DFT results

With PBEsol, we obtain for As substituting for Ge in CaAu2Ge2 (I4/mmm) (1 in 10) an electronic DOS in a window of about ±0.4 eV centered on the Fermi energy of 0.298 states/eV per atom.
Calculations on PtCo (P-3m1) with EAM (force field) (remark: without LO-TO splitting) yield a highest phonon wavenumber at q = 0 (without LO–TO splitting) of 298 cm⁻¹.
With PBEsol, we obtain for the (100) surface of Au3Ag4Sn2 (C2/m) (8.9 Å film) a workfunction of 4.52 eV.
With HSE03, we obtain for a neutral Nb-on-Mo antisite in TaNb6MoC4 (P3m1) (48-atom cell) an electronic DOS in a window of about ±0.4 eV centered on the Fermi energy of 0.312 states/eV per atom.
With PBEsol, we obtain for a (11-20) film of ScCuO2 (about 10 Å thick, with Y for the outermost Sc) an ionization potential (IP) of 3.35 eV.
Calculations on ZrMgO<sub>3</sub> (R-3) with PBEsol yield a volume per atom of 11.5 Å^3/atom.
Calculations on AlRhRuTi(110) surface (F-43m) (10.6 Å film) with HSE06 yield a workfunction of 4.35 eV.
With r2SCAN, we obtain for TlGeI<sub>3</sub>(010) surface (Pnma) (6.5 Å film) an ionization potential (IP) of 6.02 eV.
Calculations on an osmium-for-iron substitution in FeRuSrO<sub>6</sub> (P312) (1 in 6) with OFR2 (remark: doubtful: it includes the strain energy of another functional's geometry) yield a substitution energy of 0.32 eV.
Calculations on an indium-for-gallium substitution in GaNi<sub>6</sub>W (P4/mmm) (1 in 4) with r²SCAN+SOC yield a substitution energy of 0.92 eV.
Calculations on Cs2NiPdC4N4Br2 (I4/mmm) with r²SCANh yield a highest spin magnetic moment among all atomic sites of 1.664 Bohr magnetons.
Calculations on AlInZr<sub>2</sub> (I-4m2) with PET-OMat-S (machine-learned potential) yield a bulk elastic modulus of 92 GPa.
Calculations on a cadmium-for-scandium substitution (site 2 of 2) in BiSc<sub>2</sub>SbTe<sub>6</sub> (P1) (1 in 6) with SG4 (remark: doubtful: it includes the strain energy of another functional's geometry) yield a substitution energy of 2.89 eV.
Calculations on SnCuAgTe<sub>3</sub> (P2<sub>1</sub>/m) with r2SCAN yield a lattice parameter along the a axis of 8.382 Å, a unit cell dimension b of 4.315 Å and a unit-cell parameter c of 8.863 Å.
With r2SCAN, we obtain for Hg<sub>5</sub>CdMg<sub>2</sub>Se<sub>2</sub>Te<sub>6</sub> (P1) (remark: doubtful: the gap is so narrow that the bands may be inverted) an electron band mass of 0.03 m_e.
With SCAN+rVV10, we obtain for the (100) surface of SrMgSn (Pnma) (8.1 Å film) (remark: doubtful: the gap is so narrow that the bands may be crossed or inverted) a theoretical minimum direct band gap of 0.057 eV.
Calculations on Ga<sub>2</sub>Mo<sub>2</sub>Ti(100) surface (P4/mbm) (6.7 Å film) with LDA (remark: doubtful: it includes the strain energy of another functional's geometry) yield a surface energy of 2.96 J m⁻².
Calculations on SnAu<sub>2</sub>In<sub>2</sub>(010) surface (P2<sub>1</sub>/m) (9.4 Å film) with PBEsol yield a theoretical E<sub>g</sub> of 0.00 eV.
Calculations on ZnCaSrP<sub>2</sub> (Cmc2<sub>1</sub>) with PBEsol yield an electron band mass of 0.32 m_e.
With r2SCAN, we obtain for a sheet of Ta2BSe2 (R-3m) (3 layers) an electronic DOS in a window of about ±0.2 eV centered on the Fermi energy of 0.305 states/eV per atom.
Calculations on KScSe2 (P-3m1) with PET-OMat-S (machine-learned potential) yield a volume per atom of 26.9 Å^3/atom.
Calculations on an arsenic-for-silicon substitution in Cu<sub>2</sub>ScSi (Cmcm) (1 in 8) with vdW-DF2 yield an electronic DOS in a window of about ±0.4 eV centered on the Fermi energy of 0.421 states/eV per atom.
Calculations on Zr substituting for Ti in Ti2Ni3Si4 (P21/c) (1 in 8) with r²SCAN+SOC (remark: doubtful: it includes the strain energy of another functional's geometry) yield a substitution energy of -0.33 eV.
Calculations on a tellurium-for-arsenic substitution in Cr<sub>3</sub>Sr<sub>2</sub>As<sub>2</sub>O<sub>2</sub> (C2) (1 in 8) with PBEsol yield an electronic DOS in a window of about ±0.4 eV centered on the Fermi energy of 0.479 states/eV per atom, a spin polarization near the Fermi level of 35.81 %, a M<sub>tot</sub> per cell of 13.64 Bohr magnetons and a highest spin magnetic moment among all atomic sites of 2.771 Bohr magnetons.